DFT results

crystal	space group	method	remark	ΔE relative to 2H [meV/atom]
ReTe2	P-3m1, no. 164	PET-OMat-S (machine-learned potential)	doubtful: it includes the strain energy of another functional's geometry	106.3
3R-WS2	-	DFT-r2SCAN	doubtful: it includes the strain energy of another functional's geometry	2.01
WTe2	Pnma, no. 62	DFT-r2SCAN	doubtful: it includes the strain energy of another functional's geometry	-33.64